Calculated properties

According to ωB97M-V/SMD//B3LYP-D4, OH⁻ attack, with N(CH<sub>3</sub>)<sub>4</sub>⁺, on the Si-Si bond of SiH<sub>2</sub>-Si in water, at an edge site of a ten-atom Si cluster capped with H that models a Si(100) surface (1 M pre-complexed etchant, +3 explicit H2O, associative route) (remark: this method missed its lab check) has a ΔG(separated reactants → reactant complex) at 25 °C of 23.9 kJ/mol, a Gibbs free energy of the first transition state (Si-O bond formation) relative to the separated reactants at 25 °C of 37.6 kJ/mol, a ΔG of the first intermediate (adduct) vs. separated reactants at 25 °C of 7.3 kJ/mol, a second-intermediate free energy referenced to the free reactants (bond broken, entering group bonded to the centre, 25 °C) of 1.5 kJ/mol, a free energy of the third activated complex (H transfer) relative to the sum of the individual reactant free energies at 25 °C of 20.8 kJ/mol and a relative free energy of the product complex (PC) at 25 °C, with the sum of the isolated reactants set to zero of -57.0 kJ/mol.
According to HSE06, wurtzite GaN with 12.5% Mg and 4.17% W on the cation sublattice (fully relaxed, single Ga<sub>40</sub>Mg<sub>6</sub>W<sub>2</sub>N<sub>48</sub> SQS, single domain) (remark: not checked against measurements) has a second-order elastic constant C11 of 323 GPa, a second-order elastic constant C12 of 125 GPa, a second-order elastic constant C13 of 95 GPa, a second-order elastic constant C33 of 323 GPa and a second-order elastic constant C44 of 89 GPa.
At the HSE06 on r2SCAN geometries level, the C vacancy at the Si core of the sessile vacancy-type Frank partial in SiC (space group P6<sub>3</sub>mc) (polytype 4H, Burgers vector b = 1/4[0001], line sense ⟨11-20⟩, fault lying in (0001), best core structure located, defects 12.3 Å apart along the core) (remark: the same calculation in r2SCAN missed its lab check in Si; may include the metastable core's own relaxation) shows an E<sub>b</sub> to the dislocation (E<sub>b</sub> > 0 attractive), E<sub>F</sub> − E<sub>VBM</sub> = 0.59 eV of 1.80 eV and an E<sub>b</sub> to the dislocation (E<sub>b</sub> > 0 attractive), E<sub>F</sub> − E<sub>VBM</sub> = 2.27 eV of 2.94 eV.
According to RPBE//rev-vdW-DF2, the reaction SiH3CH3* → CH3* + SiH3* on Si-terminated C54-TiSi2(111) precovered with 10.3 CH3 per nm² (simulation cell of 1.36 nm² in the surface plane) (remark: the layer has a lower arrangement that the search missed; the surface itself rearranges; counts from the reactant's rearranged layer; may include a further rebuilding of the surface; the barrier may be too low, as DFT didn't follow the whole path) has a transition-state energy referenced to the vapour-phase reactant of 3.50 eV.
According to r2SCAN, the P-4m2 phase of GaAlAs<sub>2</sub> with oxygen substituted for 1.56% of its arsenic atoms (3.4×10²⁰ dopants per cm³) (ordered alloy, periodic array of neutral dopants, at the undoped r2SCAN lattice, site symmetry mm2, no spin-orbit coupling) (remark: not checked against measurements; another form is close in energy, and other methods may prefer it) has an O character at the bottom of the conduction band of 0.2 % and a conduction band edge spin splitting (minority minus majority) of 0.034 eV.
According to RPBE at r2SCAN's lattice, Si on La's site next to interstitial O in hexagonal La2O3 (space group P-3m1) (charge -1, at a 4-fold site of O, C1 but nearly Cs symmetry, local vibrational mode: the 2nd highest of 5) (remark: its lab check passed, but had no case like this; the structure may be metastable in r2SCAN) has a mode frequency (harmonic) of 775 cm-1.
At the r2SCAN level, an H atom (of a hydroxyl; nearest O at 0.974 and 1.99 Å; its O has In at 2.19 Å (which has 6 O), In at 2.22 Å (6 O)) at interstitial H (charge -1; as a hydroxyl; nearest metals Zn at 2.6 Å, Zn at 2.6 Å, In at 2.7 Å, In at 2.7 Å and Zn at 3.0 Å) in amorphous oxide of In and Zn in the atomic ratio 1:1 (remark: such values missed their lab check, which had only other elements; a learned potential made the glass; it may ionize in a larger cell; metals trap two of the electrons, and in HSE06 such forms are almost never as stable as charge +1; includes a lasting rearrangement of the glass) shows a ²H NMR quadrupolar coupling parameter C_Q of 0.267 MHz and an asymmetry η<sub>Q</sub> of the quadrupole coupling tensor of 0.10.
At the LAK on r2SCAN geometries level, a Ga atom (bonded to 4 O; 3.39 Å from the defect) at interstitial H (charge +1; as a hydroxyl; nearest metals Zn at 2.4 Å, Zn at 2.6 Å, Ga at 2.6 Å, In at 2.8 Å and Ga at 2.8 Å) in amorphous oxide with a metal composition of In:Ga:Zn = 1:1:2 (remark: such values missed their lab check; a learned potential made the glass) shows a quadrupole interaction constant C_Q of the ⁷¹Ga nucleus of -9.4 MHz.
According to PBE0-D3(BJ) on r2SCAN+rVV10 geometries, the reaction Ge-Se + H2O → Ge-OH + H-Se of one molecule with one Ge-Se bond in GeSe with an amorphous structure (a single 2.4 Å bond, picked for its low product energy, between the attacked Ge (bound to 4 Se) and the leaving Se (bound to 2 Ge, bond angle 94°)) (remark: not checked against measurements; a learned potential made the glass) has an insertion energy of the intact molecule from the gas phase to a site beside the bond in the empty glass of -0.09 eV.
At the G0W0 from r2SCAN + r2SCAN relaxation energies level, Au on Te's site in α-TeO2 (space group P41212) (remark: spin-orbit coupling matters here, and is left out; less sure for a partly filled d or f shell; the host's gap may be too narrow; not converged with the cell's size; not checked against measurements) shows a (1+/1-) level relative to the valence band maximum of 1.11 eV, a (1-/2-) level relative to the valence band maximum of 2.38 eV and a (2-/3-) level relative to the valence band maximum of 2.69 eV.
According to PBEsol, As on Hf's site in monoclinic HfO2 (space group P21/c) (charge +1) has a smallest eigenvalue of the on-site force-constant matrix of As of 22.4 eV/Å², an intermediate principal value of the onsite force-constant tensor Φ<sub>ii</sub> of the arsenic atom of 26.7 eV/Å² and an on-site IFC of As (stiffest axis) of 30.3 eV/Å².
According to rev-vdW-DF2, the band of the symmetric Ru-F stretch of F bonded to three Ru (one mode per cell) at the reacting site before the step F* + SiF3* → SiF4 (earlier: SiF4 dissociates at its bond to F) on bare ruthenium (0001) substrate (lateral cell size 1.0 nm²) (remark: such values missed their lab check in r2SCAN+rVV10) has a harmonic normal-mode frequency of 373 cm-1.
According to ωB97X-D3(BJ), the gas-phase reaction Rh(CH<sub>2</sub>CHCH<sub>2</sub>)(CO)<sub>2</sub> + PH<sub>3</sub> → Rh(PH<sub>2</sub>)(CO)<sub>2</sub> + CH<sub>3</sub>CHCH<sub>2</sub> has a TS entropy at 298 K and 1 bar relative to separated reactants (singlet pathway, step 1 of 2) of -155.4 J/(mol K) and a ΔZPVE (TS minus isolated reactants, singlet PES, step 1 of 2) of 4.3 kJ/mol.
At the PBEsol ΔSCF on r2SCAN+rVV10 geometries level, an O atom (bonded to C; O-C 1.13 Å) of intact adsorbed Mo(CO)6 on pristine (0001) facet of β-phase Si<sub>3</sub>N<sub>4</sub> (θ = 0.67 nm⁻²) (remark: not checked against measurements; the surface is metastable, as it has a lower form; at best metastable, as a reacted form is lower; less sure, as electrons probably drifted into a level that the hole pulls down) shows a core-level O 1s binding-energy shift relative to O bonded to C in gaseous hexacarbonylmolybdenum of -0.07 eV.
At the r2SCAN level, an added V atom in NiSi (space group Pnma) (having taken the site of one Ni, which it pushed off) shows a partial charge on vanadium from Bader analysis of 0.92 e, a V site moment, m(V) of 0.86 Bohr magnetons, a defect relaxation volume of 17.9 Å3, a d<sub>min</sub>(V-Si) of 2.39 Å and a d<sub>min</sub>(V-Ni) of 2.47 Å.
At the G0W0@ωB97X-D3(BJ)//ωB97X-D3(BJ) level, gaseous TaHF (name: fluorohydridotantalum) (remark: not checked against measurements; a ground state's spin is unsure) shows a binding energy of occupied level 7, counted from the highest, with levels of like energy grouped of 35.8 eV.
At the HSE06 level, S at the O position neighboring an O self-interstitial (S<sub>O</sub>–O<sub>i</sub>) in α-quartz SiO<sub>2</sub> (space group P3<sub>2</sub>21) (charge +1, spin 1/2, about C1 symmetry, nucleus: Si with 4 O at 1.58 to 1.69 Å, 2.82 Å from the atom with the most spin) shows a ∫(ρ↑ − ρ↓) dV over the atom's Voronoi cell of 0.002 electrons, a local p-channel spin population (PAW-sphere projection) of -0.001 electrons and an atomic d spin population ρ<sub>d</sub> (PAW sphere) of 0.001 electrons.
At the r2SCAN+rVV10 level, the reaction CoCp2 → Co(C5H5)* + C5H5* (dissociative adsorption) on clean Si(100)-p(2×2) with buckled dimers (1.18 nm² slab cell) (remark: its electronic state is in doubt; the saddle covers only part of the step) shows a difference in zero-point energy between the transition state and the adsorbed state of -0.08 eV and a ZPE correction to the apparent activation barrier, measured from the separated reactants of -0.01 eV.
According to LAK on r2SCAN geometries, an O atom (bonded to 1 Ga and 2 Zn; to 1 Ga and 3 Zn without the defect; 2.96 Å from the defect) at an O vacancy holding two H (charge 0; as two H on metals; the missing O was bonded to 2 Ga and 2 Zn; nearest metals Zn at 1.9 Å, Ga at 2.0 Å, Ga at 2.1 Å, Zn at 2.4 Å and Zn at 3.4 Å) in amorphous oxide with a metal composition of In:Ga:Zn = 1:3:2 (remark: such values missed their lab check; a learned potential made the glass) has a C_Q(¹⁷O) of 3.68 MHz.
According to rev-vdW-DF2, an ordered monolayer of the alkyne C6H10 (R-C≡CH → RCC* + ½ H2, R = butyl) on adsorbate-free Ag(111) surface (grafting density 4.63 molecules/nm², 1 per simulation cell) (remark: this kind of calculation missed its lab check; such changes were mostly too negative) has a ΔΦ of -1.60 eV.
At the r2SCAN level, a NH-decorated O vacancy near the interface of amorphous Al<sub>2</sub>O<sub>3</sub> on a β-Ga<sub>2</sub>O<sub>3</sub>(-201) substrate (1.1 Å into β-Ga<sub>2</sub>O<sub>3</sub> from interface 1) (remark: one site in one model; not checked against measurements) shows an E<sub>bind</sub> (>0 = bound) relative to free NH•, charge 0 before and after of 5.23 eV, a binding energy (positive if bound) relative to a free NH radical (Fermi level at mid-gap of β-Ga2O3) of 5.23 eV and a binding energy (positive if bound) relative to a free NH radical (Fermi level at the CBM of β-Ga2O3) of 5.23 eV.
According to HSE06 on r2SCAN geometries, an O atom (bonded to 4 Zn at 1.96 to 2.03 Å) in amorphous oxide of Ga and Zn in the atomic ratio 1:5 (pristine, quenched model 4) (remark: such values missed their lab check; a learned potential made the glass) has a C_Q(¹⁷O) of 3.54 MHz.
According to PBEsol, randomly distributed Ge_Al substitutional defects in Al<sub>3</sub>Sc (space group Pm-3m) (12.0 defects per 100 lattice sites, i.e. 16% of the Al sublattice) has a g(E<sub>F</sub>), electronic density of states per atom at the Fermi level of 0.37 states/(eV atom).
At the RPBE level, N at the S position neighboring H in an interstitial position (N<sub>S</sub>–H<sub>i</sub>) in 2H-WS<sub>2</sub> (2H phase, experimental lattice constants, charge state 0, C_3v symmetry) shows a nitrogen–hydrogen bond distance in the defect center of 1.020 Å.